compound	symmetry	theory	atomic volume [A^3/atom]
monoclinic CrMnV2O7	C2	DFT-PBEsol	11.7